Computed values

| Formula | Space group | Case | Theory | Remark | Result |
|---|---|---|---|---|---|
| tetragonal Ga2AlAs3 | #119 | +2% (001) biaxial strain | r2SCAN | without LO-TO splitting | top optical phonon 369 cm-1 |
| Ba3SrSi8 | R32 | - | r2SCAN | - | bulk modulus 58 GPa |